crystal & space group & method & result \\
\hline
In$_{3}$Au$_{2}$ & P6$_{3}$/mmc & r2SCAN & 11 component of the elastic stiffness tensor in Voigt notation 91.5 GPa; 12 component of the elastic stiffness tensor in Voigt notation 66.4 GPa; 13 component of the elastic stiffness tensor in Voigt notation 63.2 GPa; 33 component of the elastic stiffness tensor in Voigt notation 131 GPa; 44 component of the elastic stiffness tensor in Voigt notation 27.3 GPa \\
Al$_{3}$Ga$_{4}$InBa$_{2}$ & P$\bar{4}$m2 & r2SCAN & 11 component of the elastic stiffness tensor in Voigt notation 89.7 GPa; 12 component of the elastic stiffness tensor in Voigt notation 32.7 GPa; 13 component of the elastic stiffness tensor in Voigt notation 33.1 GPa; 33 component of the elastic stiffness tensor in Voigt notation 105 GPa; 44 component of the elastic stiffness tensor in Voigt notation 39.9 GPa; 66 component of the elastic stiffness tensor in Voigt notation 37.8 GPa \\
LiCrW2O8 & C2/c & r²SCAN+U & 46 component of the elastic stiffness tensor in Voigt notation -21.3 GPa \\
Tb$_{4}$N$_{2}$Se$_{3}$ & C2/m & r2SCAN & 44 component of the elastic stiffness tensor in Voigt notation 45.3 GPa; 55 component of the elastic stiffness tensor in Voigt notation 24.0 GPa; 66 component of the elastic stiffness tensor in Voigt notation 59.4 GPa; 15 component of the elastic stiffness tensor in Voigt notation -16.7 GPa; 25 component of the elastic stiffness tensor in Voigt notation -9.1 GPa; 35 component of the elastic stiffness tensor in Voigt notation -6.6 GPa \\
Zn$_{2}$CuSeO$_{6}$ & C2/c & r2SCAN & 46 component of the elastic stiffness tensor in Voigt notation 7.1 GPa \\
BiAgTi$_{4}$ & Cmmm & r2SCAN & 44 component of the elastic stiffness tensor in Voigt notation 90.6 GPa; 55 component of the elastic stiffness tensor in Voigt notation 12.5 GPa; 66 component of the elastic stiffness tensor in Voigt notation 81.1 GPa \\
Rh$_{3}$MnLa$_{2}$As$_{4}$ & P$\bar{4}$m2 & r2SCAN & 11 component of the elastic stiffness tensor in Voigt notation 174 GPa; 12 component of the elastic stiffness tensor in Voigt notation 86.2 GPa; 13 component of the elastic stiffness tensor in Voigt notation 101 GPa; 33 component of the elastic stiffness tensor in Voigt notation 167 GPa; 44 component of the elastic stiffness tensor in Voigt notation 51.8 GPa; 66 component of the elastic stiffness tensor in Voigt notation 34.8 GPa \\
CuScSi$_{2}$ & Cmcm & r2SCAN & 11 component of the elastic stiffness tensor in Voigt notation 166 GPa; 12 component of the elastic stiffness tensor in Voigt notation 81.2 GPa; 13 component of the elastic stiffness tensor in Voigt notation 59.4 GPa; 22 component of the elastic stiffness tensor in Voigt notation 234 GPa; 23 component of the elastic stiffness tensor in Voigt notation 113 GPa; 33 component of the elastic stiffness tensor in Voigt notation 194 GPa \\
Y2AgSi2 & C2/m & r2SCAN & 46 component of the elastic stiffness tensor in Voigt notation 4.5 GPa \\
nickel(II) niobate & C2/m & r²SCAN+U & 11 component of the elastic stiffness tensor in Voigt notation 313 GPa; 12 component of the elastic stiffness tensor in Voigt notation 78.6 GPa; 13 component of the elastic stiffness tensor in Voigt notation 153 GPa; 22 component of the elastic stiffness tensor in Voigt notation 440 GPa; 23 component of the elastic stiffness tensor in Voigt notation 91.0 GPa; 33 component of the elastic stiffness tensor in Voigt notation 322 GPa \\
NiBi$_{3}$Ba$_{4}$O$_{12}$ & Im$\bar{3}$m & r²SCAN+U & 11 component of the elastic stiffness tensor in Voigt notation 229 GPa; 12 component of the elastic stiffness tensor in Voigt notation 68.6 GPa; 44 component of the elastic stiffness tensor in Voigt notation 69.8 GPa \\
C$_{9}$H$_{6}$O$_{2}$ & P$\bar{1}$ & r²SCAN+rVV10 & 44 component of the elastic stiffness tensor in Voigt notation 13.5 GPa; 55 component of the elastic stiffness tensor in Voigt notation 4.6 GPa; 66 component of the elastic stiffness tensor in Voigt notation 6.4 GPa; 14 component of the elastic stiffness tensor in Voigt notation 1.5 GPa; 15 component of the elastic stiffness tensor in Voigt notation -0.8 GPa; 16 component of the elastic stiffness tensor in Voigt notation 0.5 GPa \\
Pd$_{8}$Ba$_{2}$As & Amm2 & r2SCAN & 11 component of the elastic stiffness tensor in Voigt notation 160 GPa; 12 component of the elastic stiffness tensor in Voigt notation 65.0 GPa; 13 component of the elastic stiffness tensor in Voigt notation 90.9 GPa; 22 component of the elastic stiffness tensor in Voigt notation 135 GPa; 23 component of the elastic stiffness tensor in Voigt notation 83.0 GPa; 33 component of the elastic stiffness tensor in Voigt notation 147 GPa \\
AgPtF6 & C2/c & r2SCAN & 46 component of the elastic stiffness tensor in Voigt notation 7.8 GPa \\
CdRbB$_{3}$O$_{6}$ & C2/c & r2SCAN & 44 component of the elastic stiffness tensor in Voigt notation 8.0 GPa; 55 component of the elastic stiffness tensor in Voigt notation 12.6 GPa; 66 component of the elastic stiffness tensor in Voigt notation 20.2 GPa; 15 component of the elastic stiffness tensor in Voigt notation -20.1 GPa; 25 component of the elastic stiffness tensor in Voigt notation -5.3 GPa; 35 component of the elastic stiffness tensor in Voigt notation 1.6 GPa \\
Ba$_{2}$Sc$_{2}$B$_{4}$O$_{11}$ & C2/c & r2SCAN & 46 component of the elastic stiffness tensor in Voigt notation -10.2 GPa \\